Q: What does ωB97M-V/SMD//B3LYP-D4 give for the splitting of Si(OH)3-OSiH3 (model cluster for SiO2) at its Si–O bond by the OH⁻ anion together with the N(CH3)4⁺ cation in aqueous medium (3 additional explicit water molecules, 1 M preassociated etchant, associative pathway) (remark: this method missed its lab check; the change with temperature is unreliable)?
A: The effective activation Gibbs energy at 80 °C (maximum rise above the lowest preceding minimum, reactants included) is 53.9 kJ mol⁻¹ and the base-10 logarithm of the per-bond Eyring rate in s⁻¹ at 80 °C and a pre-associated etchant concentration of 1 mol L⁻¹ is 4.9.

Task: estimate the HSE06-D3(BJ)//r2SCAN+rVV10 result for the reaction Cl* + H* → HCl(g) (recombinative desorption) at neighbouring atoms of two dimers in one row (Si-Cl and Si-H) on otherwise clean Si(001)-2×1, with one Ga atom in the nearest like top site that isn't bonded to the site (2.36 nm² cell) (remark: not checked against measurements).
Answer: reaction energy with products at infinite separation 2.70 eV, reaction energy to the adsorbed products, before desorption 2.27 eV and desorption energy of the volatile product 0.44 eV